orthorhombic Pd2RhTi3 (#47); r2SCAN; elastic stiffness constant C44 72.2 GPa; elastic stiffness constant C55 28.8 GPa; elastic stiffness constant C66 73.6 GPa
Y2GaSe (Cmcm); r2SCAN; elastic stiffness constant C44 38.0 GPa; elastic stiffness constant C55 83.2 GPa; elastic stiffness constant C66 41.2 GPa
monoclinic In5Ru2Y4 (#10); r2SCAN; elastic stiffness constant C44 36.8 GPa; elastic stiffness constant C55 32.8 GPa; elastic stiffness constant C66 35.9 GPa; elastic stiffness constant C15 -10.5 GPa; elastic stiffness constant C25 -1.2 GPa; elastic stiffness constant C35 4.5 GPa
monoclinic V2P3O12 (#14); r2SCAN+U; elastic stiffness constant C11 128 GPa; elastic stiffness constant C12 47.3 GPa; elastic stiffness constant C13 1.9 GPa; elastic stiffness constant C22 183 GPa; elastic stiffness constant C23 41.0 GPa; elastic stiffness constant C33 126 GPa
orthorhombic Pd5YGe2 (#71); r2SCAN; elastic stiffness constant C11 172 GPa; elastic stiffness constant C12 112 GPa; elastic stiffness constant C13 118 GPa; elastic stiffness constant C22 258 GPa; elastic stiffness constant C23 120 GPa; elastic stiffness constant C33 187 GPa
monoclinic NbBa2F8 (#8); r2SCAN; elastic stiffness constant C44 34.3 GPa; elastic stiffness constant C55 35.4 GPa; elastic stiffness constant C66 37.1 GPa; elastic stiffness constant C15 -9.1 GPa; elastic stiffness constant C25 -2.5 GPa; elastic stiffness constant C35 -6.9 GPa
monoclinic Ni5O6 (#12); r2SCAN+U; elastic stiffness constant C11 269 GPa; elastic stiffness constant C12 94.2 GPa; elastic stiffness constant C13 102 GPa; elastic stiffness constant C22 324 GPa; elastic stiffness constant C23 114 GPa; elastic stiffness constant C33 284 GPa
orthorhombic Co4NbB2 (#65); r2SCAN; elastic stiffness constant C11 390 GPa; elastic stiffness constant C12 179 GPa; elastic stiffness constant C13 216 GPa; elastic stiffness constant C22 399 GPa; elastic stiffness constant C23 170 GPa; elastic stiffness constant C33 387 GPa
monoclinic Fe2TlNaBr8 (#12); r2SCAN+U+rVV10; elastic stiffness constant C46 -2.0 GPa
hexagonal GaScO3 (#185); r2SCAN; elastic stiffness constant C11 295 GPa; elastic stiffness constant C12 149 GPa; elastic stiffness constant C13 142 GPa; elastic stiffness constant C33 324 GPa; elastic stiffness constant C44 119 GPa
lepidocrocite (FeO2H) (#36); r2SCAN+U+rVV10; elastic stiffness constant C44 71.6 GPa; elastic stiffness constant C55 73.7 GPa; elastic stiffness constant C66 18.3 GPa
orthorhombic ZnPdHf (#63); r2SCAN; elastic stiffness constant C11 224 GPa; elastic stiffness constant C12 126 GPa; elastic stiffness constant C13 98.6 GPa; elastic stiffness constant C22 192 GPa; elastic stiffness constant C23 132 GPa; elastic stiffness constant C33 238 GPa
Tl2U3O8(IO3)4 (P-1); r2SCAN; elastic stiffness constant C45 -0.3 GPa; elastic stiffness constant C46 1.2 GPa; elastic stiffness constant C56 -4.4 GPa
orthorhombic CuSrBaO3 (#44); r2SCAN; elastic stiffness constant C11 148 GPa; elastic stiffness constant C12 58.0 GPa; elastic stiffness constant C13 60.6 GPa; elastic stiffness constant C22 173 GPa; elastic stiffness constant C23 73.6 GPa; elastic stiffness constant C33 183 GPa
monoclinic Cs4P2Se9 (#15); r2SCAN+rVV10; elastic stiffness constant C44 3.7 GPa; elastic stiffness constant C55 8.4 GPa; elastic stiffness constant C66 10.0 GPa; elastic stiffness constant C15 0.5 GPa; elastic stiffness constant C25 -0.2 GPa; elastic stiffness constant C35 3.8 GPa
triclinic KNaO6 (#2); r2SCAN; elastic stiffness constant C24 1.7 GPa; elastic stiffness constant C25 0.1 GPa; elastic stiffness constant C26 -7.2 GPa; elastic stiffness constant C34 0.6 GPa; elastic stiffness constant C35 3.1 GPa; elastic stiffness constant C36 3.6 GPa